[r²SCAN] TbPt2Si in Pnma, #62: reflectance at 450 nm = 48 %, reflectance at 550 nm = 52 %, reflectance at 633 nm = 51 %, reflectance at 650 nm = 51 %
[r²SCAN] Ba2BiO4 in I4/mmm, #139: reflectance at 450 nm = 16 %, reflectance at 550 nm = 11 %, reflectance at 633 nm = 7 %, reflectance at 650 nm = 6 %
[r²SCAN] NaAlSi in P4/nmm, #129: reflectance at 450 nm = 51 %, reflectance at 550 nm = 42 %, reflectance at 633 nm = 38 %, reflectance at 650 nm = 37 %
[r²SCAN] Sr2Pd3AgIn4 in P-4m2: reflectance at 450 nm = 56 %, reflectance at 550 nm = 73 %, reflectance at 633 nm = 72 %, reflectance at 650 nm = 73 %
[r²SCAN] Ti4VSi3 in I4/mcm, #140: reflectance at 450 nm = 50 %, reflectance at 550 nm = 49 %, reflectance at 633 nm = 47 %, reflectance at 650 nm = 46 %
[r²SCAN] La2Ru12Si7 in P-6, #174: reflectance at 450 nm = 51 %, reflectance at 550 nm = 57 %, reflectance at 633 nm = 56 %, reflectance at 650 nm = 56 %
[r²SCAN] Y3Sc2In3 in Immm, #71: reflectance at 450 nm = 54 %, reflectance at 550 nm = 55 %, reflectance at 633 nm = 55 %, reflectance at 650 nm = 55 %
[r²SCAN] SrMg2In2 in P4/nmm, #129: reflectance at 450 nm = 58 %, reflectance at 550 nm = 52 %, reflectance at 633 nm = 59 %, reflectance at 650 nm = 59 %